Compound & System & Functional & Remark & Thermodynamic transition level ε(0/-1) relative to the valence band maximum of amorphous Si3N4 [eV] & (0/-1) charge transition level below the CBM of amorphous Si3N4 [eV] & Thermodynamic transition level ε(0/-1) relative to the valence band maximum of amorphous SiO2 [eV] & (0/-1) charge transition level below the CBM of amorphous SiO2 [eV] & Thermodynamic transition level ε(-1/-2) relative to the valence band maximum of amorphous Si3N4 [eV] & (-1/-2) charge transition level below the CBM of amorphous Si3N4 [eV] \\
\hline
Sn_Si near the SiO2/Si3N4 interface & 1.2 Å from interface 2 in a-SiO2, coordinated by 1 N and 3 O & HSE06 & one site in one model; this method missed its lab check & 2.60 & 1.85 & 4.93 & 2.54 & 2.83 & 1.61 \\